Crystal; System; Functional; Remark; Result
TiN(100) (clean surface); "reaction [C5H7O2]* + MoOCl4 → Cl* + [C5H7O2]MoOCl3* at a full inhibitor layer of acetylacetone (enol) (bound by Hacac → C5H7O2* + ½ H2; 3.4 per nm²), lateral cell area: 1.78 nm²"; optB88-vdW//r2SCAN+rVV10; "not checked against measurements; the top may be a constrained point on the way into the layer"; saddle-point energy relative to the isolated reactants -0.04 eV
Cu(111) (clean surface); "reaction HfCl4 → HfCl3* + Cl* at a full inhibitor layer of pyrrole (bound by pyrrole → C4H4N* + ½ H2; 4.0 per nm²), less one molecule per cell,, lateral cell area: 1.48 nm²"; optB88-vdW//r2SCAN+rVV10; "not checked against measurements; an unconfirmed saddle; the inhibitors move aside, over an unknown barrier"; "saddle-point energy relative to the isolated reactants -0.70 eV; ΔE‡ (from the adsorbed state) 1.11 eV; change in transition-state energy on inhibition, inhibited minus uninhibited, most favourable site on each surface 0.00 eV"
a-Si3N4 surface bearing 4.3 NH2 groups and 4.3 NH groups per nm²; "reaction [C8H17O3P]H* + RuO4 → [C8H17O3P]ORuO2(OH)* at a full inhibitor layer of octylphosphonic acid (bound by OctPO3H2 + NH2* → PC8H18O3* + NH3; 4.3 per nm²), less one molecule per cell,, lateral cell area: 1.16 nm²"; rev-vdW-DF2//r2SCAN+rVV10; "not checked against measurements; an unconfirmed saddle; its edge-sharing tetrahedra may be unusually reactive; one patch of a glass that a learned potential made; the reference layer relaxed to a lower form; the slab has a lower form"; "saddle-point energy relative to the isolated reactants 0.77 eV; ΔE‡ (from the adsorbed state) 1.07 eV"
clean, unfunctionalized surface of amorphous Al2O3; "reaction [C4H12NSi]* + Hf(NMe2)4 → NMe2* + [C4H12NSi]Hf(NMe2)3* (Hf(NMe2)4 = tetrakis(dimethylamido)hafnium) at a full inhibitor layer of (dimethylamino)trimethylsilane (bound by SiMe3(NMe2) → SiC4H12N* + CH3*; 0.9 per nm²), lateral cell area: 1.11 nm²"; rev-vdW-DF2//r2SCAN+rVV10; "not checked against measurements; a higher saddle may lie on the way; an unconfirmed saddle; one patch of a glass that a learned potential made"; "saddle-point energy relative to the isolated reactants 0.18 eV; ΔE‡ (from the adsorbed state) 1.15 eV"
amorphous SiO2 with 4.1 OH per nm²; "reaction [C5H7O2]* + MoF6 → F* + [C5H7O2]MoF5* at a full inhibitor layer of acetylacetone (enol) (bound by Hacac → C5H7O2* + H*; 0.7 per nm²), 1.45 nm² cell"; optB88-vdW//r2SCAN+rVV10; "not checked against measurements; an unconfirmed saddle; one patch of a glass that a learned potential made; the slab has a lower form"; "saddle-point energy relative to the isolated reactants 0.24 eV; ΔE‡ (from the adsorbed state) 1.08 eV"
clean, unfunctionalized surface of amorphous HfO2; "reaction [C4H9S]* + MoCl5 → Cl* + [C4H9S]MoCl4 at a full inhibitor layer of butanethiol (bound by BuSH → C4H9S* + H*; 0.8 per nm²), lateral cell area: 1.19 nm²"; optB88-vdW//r2SCAN+rVV10; "not checked against measurements; one patch of a glass that a learned potential made"; "saddle-point energy relative to the isolated reactants -1.41 eV; ΔE‡ (from the adsorbed state) 1.15 eV; reaction energy before product desorption, relative to the separated reactants -2.06 eV; reaction energy between isolated reactants and isolated products -0.77 eV"
bare Ru(0001); "reaction Hf(OtBu)4 → Hf(OtBu)3* + OtBu* (Hf(OtBu)4 = tetrakis(tert-butoxo)hafnium) at a full inhibitor layer of ethanol (bound by EtOH → C2H5O* + ½ H2; 5.7 per nm²), 1.57 nm² cell"; rev-vdW-DF2//r2SCAN+rVV10; "not checked against measurements; from a constrained structure, not a true saddle; the inhibitors move aside, over an unknown barrier"; "saddle-point energy relative to the isolated reactants 3.31 eV; ΔE‡ (from the adsorbed state) 4.04 eV; change in transition-state energy on inhibition, inhibited minus uninhibited, most favourable site on each surface 4.97 eV"
W(110) (clean surface); "reaction [C4H10N]* + HfCp(NMe2)3 → NMe2* + [C4H10N]Hf(C5H5)(NMe2)2 (HfCp(NMe2)3 = (cyclopentadienyl)tris(dimethylamido)hafnium) at a full inhibitor layer of butylamine (bound by BuNH2 → C4H10N* + ½ H2; 6.1 per nm²), less one molecule per cell,, lateral cell area: 1.48 nm²"; r2SCAN+rVV10; "not checked against measurements; from a constrained structure, not a true saddle"; "saddle-point energy relative to the isolated reactants 7.10 eV; ΔE‡ (from the adsorbed state) 7.84 eV"
amorphous Zr2Al2O7; reaction Al-O + NH3 → Al-NH2 + H-O of one molecule with one Al-O bond, at one 1.79 Å bond picked for a low product, with the attacked Al bonded to 4 O, and the leaving O to 2 Al and 1 Zr at angles of 112° and 135° to the bond; rev-vdW-DF2 on r2SCAN+rVV10 geometries; "barely checked against measurements; a learned potential made the glass; other bonds change too; probably about 0.2 eV too low, to judge by coupled cluster on molecules; the search is unsure in glasses with a metal; the attacked bond doesn't fully break"; energy of the transition state with respect to the separated reactants (free molecule and glass) 2.10 eV
amorphous TiO2; reaction Ti-O + NH3 → Ti-NH2 + H-O of one molecule with one Ti-O bond, at one 1.78 Å bond picked for a low transition state, with the attacked Ti bonded to 5 O, and the leaving O to 2 Ti at an angle of 131° to the bond; r2SCAN on r2SCAN+rVV10 geometries; "barely checked against measurements; a learned potential made the glass; other bonds change too; probably about 0.2 eV too low, to judge by coupled cluster on molecules; the search is unsure in glasses with a metal; the attacked bond doesn't fully break"; "energy of the transition state with respect to the separated reactants (free molecule and glass) 0.82 eV; E_act with respect to the molecule's most favorable state next to the bond 1.07 eV"
hydroxylated monoclinic ZrO2(-111) with 4.5 bridging OH nm⁻²; "reaction Ru(tmm)(CO)3 → Ru(tmm)(CO)2* + CO (Ru(tmm)(CO)3 = tricarbonyl(trimethylenemethane)ruthenium) at a full inhibitor layer of trimethoxy(propyl)silane (bound by Si(nPr)(OMe)3 + H* → SiC5H13O2* + CH4O; 2.3 per nm²), less one molecule per cell,, lateral cell area: 1.33 nm²"; HSE06-D3(BJ)//r2SCAN+rVV10; not checked against measurements; "saddle-point energy relative to the isolated reactants 0.72 eV; ΔE‡ (from the adsorbed state) 1.89 eV; change in transition-state energy on inhibition, inhibited minus uninhibited, most favourable site on each surface 0.01 eV; reaction energy before product desorption, relative to the separated reactants 0.64 eV; reaction energy between isolated reactants and isolated products 0.65 eV"